DFT results

With r²SCAN, we obtain for NdTa3O9 (P21/m) an electrons per atom (filled shells, Nd 5d) of 1.1, a band centre from the valence band top (filled shells, Nd 5d) of -2.77 eV, an electrons per atom (filled shells, Ta 5d) of 2.3, a band centre from the valence band top (filled shells, Ta 5d) of -3.51 eV, an electrons per atom (filled shells, O 2p) of 4.9 and a band centre from the valence band top (filled shells, O 2p) of -2.14 eV. Calculations on Ni3CoSe8 (C2/m) with r²SCAN+rVV10 yield a field gradient Vzz (Co) of 2.21 ×10²¹ V/m², a field gradient's asymmetry (Co) of 0.00, a quadrupole coupling size (Co) of 22.4 MHz and a highest NQR line (Co) of 4.80 MHz. With r²SCAN+U shifted to the HSE06 gap, we obtain for Li3Fe2TiO6 (P-1) a refractive index at long wavelengths of 2.32, an electronic permittivity of 5.40, a refractive index at 589 nm of 1.34, a birefringence at long wavelengths of 0.702, a birefringence at 589 nm of 2.282 and an onset of direct absorption at 1 per μm of 1.75 eV. Calculations on Ga2CuPd3 (Ibam) with r²SCAN yield a states at the Fermi level of 0.27 per eV per atom.